DFT results

Q: What does r2SCAN meta-GGA give for SnV2O6 (P-31m)?
A: The net spin moment is 0.22 μB/atom.

Q: What does DFT (PBEsol) give for the Al2MnV(110) surface (F-43m) (4.1 Å slab)?
A: The net spin moment is 0.40 μB/atom.

Q: What does vdW-DF give for α-Sr2VO4 (I4/mmm)?
A: The net spin moment is 0.12 μB/atom.

Q: What does DFT (PBEsol) give for the AuNiPd2(11-20) surface (R-3m) (8.3 Å slab)?
A: The net spin moment is 0.34 μB/atom.